Calculated properties

Task: estimate the r2SCAN+D3(BJ) result for orthorhombic TlOBr in Pmmn.
Answer: B_0 31 GPa

Task: estimate the PET-OMat-S (machine-learned potential) result for monoclinic RuCo4Pd3 in Cm.
Answer: B_0 135 GPa